compound & case & functional & remark & core-level Zr 3d5/2 binding-energy shift (relative to the substrate's own line) [eV] \\
\hline
surface-hydroxylated m-ZrO$_2$($\bar{1}$11) (4.5 OH_br/nm²) & surface Zr atom (bonded to 6 O, and to I of the adsorbate; 1.8 Å below the adsorbate-free surface's top heavy atom; one of 2 alike) beside reacted SiH2I2 (split into SiH2 (on O and Zr), I (on Zr) and I (with no bond to the surface)), surface concentration Γ = 0.75 nm⁻² & PBEsol ΔSCF on r2SCAN+rVV10 geometries & its lab check passed, but had no case like this; other products may be lower; less sure for a transition metal in a compound & 0.16 \\